Simulation summary

DFT-r2SCAN predicts that Si solute in Ni2Al3 [No. 164] (rich limits set by the pure elements or spontaneous vacancies, ignoring other compounds) (remark: this method missed its lab check; this route is in doubt) has an activation energy for Ni-vacancy-mediated diffusion at equilibrium under Ni-rich conditions, referenced to the most stable site of 7.60 eV and an equilibrium E_a for Ni-vacancy-assisted diffusion from the ground-state site, Al-rich of 3.34 eV.
PBEsol on r2SCAN geometries predicts that dissolved Ta in Ni2Si [Pnma] (rich limits set by the pure elements or spontaneous vacancies, ignoring other compounds) (remark: the same calculation in r2SCAN missed its lab check) has an activation energy for Ni-vacancy-mediated diffusion at equilibrium under Ni-rich conditions, referenced to the most stable site of 4.09 eV and an equilibrium E_a for Ni-vacancy-assisted diffusion from the ground-state site, Si-rich of 1.79 eV.